Calculated properties

| Crystal | Space group | System | Method | Remark | Cleaving energy [J m-2] |
|---|---|---|---|---|---|
| CGePbTe | R3m | ultrathin sheet, 3 monolayers | rev-vdW-DF2 | - | 0.55 |
| C | R-3m | sheet, 1 layer | rev-vdW-DF2 | doubtful: the k-mesh, or the interpolation on it, may be too coarse | 0.35 |